Simulation summary

clean silicon (001) surface with a 2×1 reconstruction, reaction NH3(g) → NH2* + H* (dissociative adsorption) at the two atoms of one dimer (bare Si and bare Si), 2.36 nm² supercell
functional: transition-state theory on rev-vdW-DF2//r2SCAN+rVV10
remark: r2SCAN+rVV10 missed its lab check on barriers
lg(r/s⁻¹) per free surface site, gas → TS, 1 Torr, 1000 °C: 4.6
log10[k(400 °C)/s⁻¹], starting from the adsorbed state: 6.8
log10[k(600 °C)/s⁻¹], starting from the adsorbed state: 8.2
log10[k(800 °C)/s⁻¹], starting from the adsorbed state: 9.0
log10[k(1000 °C)/s⁻¹], starting from the adsorbed state: 9.6